Computed values

According to r²SCAN, the CsAuS (010) surface (space group Cmcm) (thickness t = 8.4 Å) has an electron affinity of 1.87 eV.

At the r²SCAN level, the Ag₂CdGeSe₃Te (010) surface (space group Cm) (thickness t = 12.6 Å) shows an electron affinity of 4.67 eV.